Simulation summary

| formula | system | theory | result |
|---|---|---|---|
| third saddle point along the reaction path for Sc–O bond rupture by HF in water-solvated Sc(OH)2(H2O)-OSc(OH)2(H2O) (cluster model for Sc2O3) | 3 further explicit waters, etchant at 1 mol/L, a path on which the metal first binds the new group; at this point: Sc-O breaks | ωB97M-V/SMD//B3LYP-D4 | Sc-O Wiberg bond order (bond to the leaving group) 0.08; intrinsic atomic orbital charge on the central Sc 1.39 e; intrinsic atomic orbital charge on the leaving O -0.70 e |
| the intermediate in the aqueous cleavage of the Sc-O bond of Sc(OH)2(H2O)-OSc(OH)2(H2O) (a cluster model of Sc2O3) by HF with H3O⁺ | 3 further explicit waters, etchant at 1 mol/L, its parts already together, a path on which the metal first binds the new group; at this point: with the bond whole and a new group other than water on the metal | ωB97M-V/SMD//B3LYP-D4 | Sc-O Wiberg bond order (bond to the leaving group) 0.48; intrinsic atomic orbital charge on the central Sc 1.42 e; intrinsic atomic orbital charge on the leaving O -0.83 e; Sc-F Wiberg bond order (new bond) 0.65 |
| first intermediate along the pathway for aqueous Sc–O cleavage by HCl in Sc2O3 modeled as the Sc(OH)F(H2O)-OSc(OH)2(H2O) cluster | 3 further explicit waters, etchant at 1 mol/L, its parts already together, a path on which the metal first binds the new group; at this point: with the bond whole and a new group other than water on the metal | ωB97M-V/SMD//B3LYP-D4 | Sc-O Wiberg bond order (bond to the leaving group) 0.43; intrinsic atomic orbital charge on the central Sc 1.28 e; intrinsic atomic orbital charge on the leaving O -0.84 e; Sc-Cl Wiberg bond order (new bond) 0.64 |
| the first intermediate in the aqueous cleavage of the Sc-O bond of Sc(OH)F(H2O)-OSc(OH)2(H2O) (a cluster model of Sc2O3) by HF2⁻ | 3 further explicit waters, etchant at 1 mol/L, a path on which the metal first binds the new group; at this point: with the bond whole and a new group other than water on the metal | ωB97M-V/SMD//B3LYP-D4 | Sc-O Wiberg bond order (bond to the leaving group) 0.37; intrinsic atomic orbital charge on the central Sc 1.39 e; intrinsic atomic orbital charge on the leaving O -0.87 e |
| the second transition state in the aqueous cleavage of the Sc-O bond of Sc(OH)F(H2O)-OSc(OH)2(H2O) (a cluster model of Sc2O3) by F⁻ | 3 further explicit waters, etchant at 1 mol/L, a path on which the metal first binds the new group; at this point: Sc-O breaks | ωB97M-V/SMD//B3LYP-D4 | Sc-O Wiberg bond order (bond to the leaving group) 0.07; intrinsic atomic orbital charge on the central Sc 1.42 e; intrinsic atomic orbital charge on the leaving O -0.89 e |
| first saddle point along the Sc–O bond-breaking path for Sc(OH)2(H2O)-OSc(OH)2(H2O) (Sc2O3 cluster model) + F⁻ in water | 3 further explicit waters, etchant at 1 mol/L, a path on which the metal first binds the new group; at this point: Sc-F forms | ωB97M-V/SMD//B3LYP-D4 | Sc-O Wiberg bond order (bond to the leaving group) 0.46; intrinsic atomic orbital charge on the central Sc 1.38 e; intrinsic atomic orbital charge on the leaving O -0.84 e; Sc-F Wiberg bond order (forming bond) 0.08 |
| second saddle point on the path by which HF and H3O⁺ together cleave the Sc–O bond of the Sc2O3 model compound ScF2(H2O)-OSc(OH)2(H2O) in water | 3 further explicit waters, etchant at 1 mol/L, its parts already together, a path on which the metal first binds the new group; at this point: Sc-O breaks | ωB97M-V/SMD//B3LYP-D4 | Sc-O Wiberg bond order (bond to the leaving group) 0.05; intrinsic atomic orbital charge on the central Sc 1.51 e; intrinsic atomic orbital charge on the leaving O -0.84 e |
| second transition state of Sc-O bond breaking during aqueous etching of Sc2O3 with HF (modeled by the Sc(OH)2(H2O)-OSc(OH)2(H2O) cluster) | 3 further explicit waters, etchant at 1 mol/L, a path on which the metal first binds the new group; at this point: 2 H transfers | ωB97M-V/SMD//B3LYP-D4 | Sc-O Wiberg bond order (bond to the leaving group) 0.22; intrinsic atomic orbital charge on the central Sc 1.38 e; intrinsic atomic orbital charge on the leaving O -0.76 e |